First-principles data

We ran OFR2 on cubic SrCaSi (strontium calcium silicide) in F-43m and found that its formation energy per atom is -0.44 eV/atom.

We ran PET-MAD-S 1.6+D3(BJ) (machine-learned potential) on hexagonal GaTlSSe in P63mc and found that its formation energy per atom is -0.46 eV/atom.

When cubic IrCd2 intermetallic in Fm-3m is calculated with PET-OMAD-S (machine-learned potential), the formation energy per atom is 0.33 eV/atom.

When rhombohedral Au4SiP in R-3m is calculated with r²SCAN+SOC, the formation energy per atom is 0.14 eV/atom.